Computed values

Compound, Space group, System, Functional, Result
Ruddlesden-Popper Ba₂PbO₄, I4/mmm, "gap: HSE06, wavelength: 589, thickness: 500", r2SCAN with independent particles and HSE06's gap, polarization anisotropy of the absorption onset 0.01 eV; α(589 nm) 0.00 per μm; photovoltaic efficiency limit for an absorber thickness of 500 nm 3.6 %; IPA optical dielectric constant 4.39
Mn₅O₈ (manganese oxide), C2/m, -, r2SCAN+U with independent particles and r2SCAN+U's gap, polarization anisotropy of the absorption onset 0.41 eV; IPA optical dielectric constant 7.05; α(589 nm) 14.19 per μm; photovoltaic efficiency limit for an absorber thickness of 50 nm 15.3 %
Zn₂GaO₂N, Cmc2₁, -, r2SCAN with independent particles and HSE06's gap, polarization anisotropy of the absorption onset 0.09 eV; IPA optical dielectric constant 4.17; photovoltaic efficiency limit for an absorber thickness of 500 nm 8.3 %; α(589 nm) 0.00 per μm
Cu3Mo2O9, Pnma, -, r2SCAN+U with independent particles and r2SCAN+U's gap, polarization anisotropy of the absorption onset 0.08 eV; IPA optical dielectric constant 4.77; α(589 nm) 0.00 per μm
Zn₂TaN₃ (zinc tantalum nitride), Cmc2₁, "gap: HSE06, wavelength: 589, thickness: 500", r2SCAN with independent particles and HSE06's gap, polarization anisotropy of the absorption onset 0.43 eV; α(589 nm) 0.00 per μm; photovoltaic efficiency limit for an absorber thickness of 500 nm 0.3 %; IPA optical dielectric constant 5.92; reciprocal dispersive power 20.9
Ti₂VO₄ (titanium vanadium oxide), C2/c, -, r2SCAN+U with independent particles and r2SCAN+U's gap, polarization anisotropy of the absorption onset 0.04 eV; IPA optical dielectric constant 6.69; α(589 nm) 24.79 per μm; photovoltaic efficiency limit for an absorber thickness of 50 nm 18.6 %
Ba₂CuScO₄ (barium copper scandium oxide), P4/mmm, "gap: HSE06, wavelength: 589, thickness: 500", r2SCAN with independent particles and HSE06's gap, polarization anisotropy of the absorption onset 0.67 eV; α(589 nm) 0.00 per μm; photovoltaic efficiency limit for an absorber thickness of 500 nm 0.9 %; IPA optical dielectric constant 4.12; reciprocal dispersive power 20.7
wurtz-kesterite Ag₂ZnSiS₄, -, "gap: HSE06, wavelength: 589, thickness: 500", r2SCAN+rVV10 with independent particles and HSE06's gap, polarization anisotropy of the absorption onset 0.11 eV; α(589 nm) 0.00 per μm; photovoltaic efficiency limit for an absorber thickness of 500 nm 2.7 %; IPA optical dielectric constant 5.66; reciprocal dispersive power 16.3